Calculated properties

With transition-state theory on rev-vdW-DF2//r2SCAN+rVV10, we obtain for the reaction Ga (second layer) + Si (top layer) → Ga (top layer) + Si (second layer) (direct exchange between the top two layers; the two bonded atoms swap places directly, with no adatom or vacancy to help) on clean Si(001)-(2×1) surface, εxx = εyy = −1.5% (2.29 nm² surface cell) (remark: not checked against measurements; its electronic state is in doubt) a base-10 logarithm of the rate constant (s⁻¹) at 400 °C, with an intermediate as the initial state of 6.8, a base-10 logarithm of the rate constant (s⁻¹) at 600 °C, with an intermediate as the initial state of 8.3, a base-10 logarithm of the rate constant (s⁻¹) at 800 °C, with an intermediate as the initial state of 9.3 and a base-10 logarithm of the rate constant (s⁻¹) at 1000 °C, with an intermediate as the initial state of 9.9.